Q: What does r2SCAN give for a Si DB (back bonds: 2 Si, 1 O) + H near the HfSiO4/Si(001) interface (distance from interface 2 0.6 Å, within Si, underside (001) face adjoining HfSiO4) (remark: one site in one model; a lower structure may be missing; the same calculation in HSE06 missed its lab check)?
A: The binding energy (positive if bound) relative to interstitial H 7.9 Å into the Si (Fermi level at the VBM of Si) is 2.14 eV, the binding energy (positive if bound) relative to interstitial H 7.9 Å into the Si (Fermi level at mid-gap of Si) is 2.61 eV and the binding energy (positive if bound) relative to interstitial H 7.9 Å into the Si (Fermi level at the CBM of Si) is 2.59 eV.

Q: What does HSE06 give for In on Si's site with added H near the interface of HfO2 on Si(001) (3.0 Å into the Si from interface 1, the upper (001) face of Si against HfO2) (remark: one site in one model; its depth differs with its charge; not checked against measurements)?
A: The binding energy (positive if bound) relative to interstitial H 7.9 Å into the Si (Fermi level at the VBM of Si) is 2.04 eV, the binding energy (positive if bound) relative to interstitial H 7.9 Å into the Si (Fermi level at mid-gap of Si) is 2.18 eV and the binding energy (positive if bound) relative to interstitial H 7.9 Å into the Si (Fermi level at the CBM of Si) is 1.54 eV.